1. Y3Ru2Hg (P4/mmm): r2SCAN density 8.60 g/cm^3, energy above the convex hull of competing phases -2 meV per atom, atomisation energy per atom 4.68 eV per atom, density of states at the Fermi level 0.58 per eV per atom
2. Hf3Si2 (P4/mbm, No. 127): r2SCAN density 10.96 g/cm^3, energy above the convex hull of competing phases -21 meV per atom, atomisation energy per atom 6.53 eV per atom, density of states at the Fermi level 0.64 per eV per atom [measured: density 10.92 g/cm³ (U3Si2 type)]
3. LuWO4 (P2/c, No. 13): r2SCAN+rVV10 density 10.07 g/cm^3, energy above the convex hull of competing phases 74 meV per atom, atomisation energy per atom 7.03 eV per atom
4. Al2Ge2O7 (C2/c, No. 15): r2SCAN density 4.10 g/cm^3, energy above the convex hull of competing phases 28 meV per atom, atomisation energy per atom 5.64 eV per atom
5. Si3TeS2 (P3m1, No. 156): vdW-DF3-opt2 density 3.75 g/cm^3, energy above the convex hull of competing phases 382 meV per atom
6. Gd3Ni6Si2 (Im-3m, No. 229): r2SCAN density 8.69 g/cm^3, energy above the convex hull of competing phases -2 meV per atom, atomisation energy per atom 5.05 eV per atom, density of states at the Fermi level 0.27 per eV per atom
7. V2P4S13 (P-1): r2SCAN+rVV10 density 2.41 g/cm^3, energy above the convex hull of competing phases -14 meV per atom, atomisation energy per atom 3.89 eV per atom
8. alpha-calcium nitride, no spin: r2SCAN density 2.66 g/cm^3, atomisation energy per atom 4.12 eV per atom [measured: Ca3N2 (α, Ia-3): density 2.67 g/cm³ (X-ray)]